Within LAK, monoclinic SrGaP2O8 (space group C2/m, No. 12) (remark: doubtful: it includes the strain energy of another functional's geometry) is found to have a formation energy of -2.54 eV per atom. Within DFT (LDA), rhombohedral Cd5Hg2Te7 (space group R3m, No. 160) (remark: doubtful: it includes the strain energy of another functional's geometry) is found to have a formation energy of -0.28 eV per atom. hexagonal HfN (space group P63/mmc, No. 194) (starting from the NiAs-type structure) was studied in vdW-DF-cx (remark: doubtful: it includes the strain energy of another functional's geometry), where its formation energy equals -1.63 eV per atom. Measurements on HfN (Fm-3m) find a formation enthalpy of -373.6 kJ/mol (298.15 K). orthorhombic Cr3C2 (space group Cmcm, No. 63) was studied in AM05 (remark: doubtful: it includes the strain energy of another functional's geometry), where its formation energy equals -0.14 eV per atom. As measured, Cr3C2 (orthorhombic, Pnma) has a formation enthalpy of -88.8 kJ/mol (298 K). TaHf2SSe5 (space group Cm) was studied in optB88-vdW (remark: doubtful: it includes the strain energy of another functional's geometry), where its formation energy equals -1.27 eV per atom. orthorhombic Zr2NiAu (space group Pmc21, No. 26) was studied in DFT (r2SCAN), where its formation energy equals -0.49 eV per atom. Within hybrid DFT (HSE06), hexagonal ScPd6Sn2 (space group P-62m, No. 189) is found to have a formation energy of -0.82 eV per atom. Within LAK, TiMoMn4 (space group F-43m) (remark: doubtful: it includes the strain energy of another functional's geometry) is found to have a formation energy of 0.57 eV per atom. tetragonal TaRh2Al5 (space group I4/mmm, No. 139) was studied in RPA@r²SCAN, where its formation energy equals -0.67 eV per atom. Within MACE-MPA-0 (machine-learned potential), TaCu (space group P4/nmm) is found to have a formation energy of 0.05 eV per atom. Within LAK, orthorhombic ordered Sn0.2Ge0.8S (space group Immm, No. 71) (remark: doubtful: it includes the strain energy of another functional's geometry) is found to have a formation energy of -0.11 eV per atom. Within PET-OMat-S (machine-learned potential), tetragonal Co4LiIn3 (space group P4/mmm, No. 123) is found to have a formation energy of 0.19 eV per atom.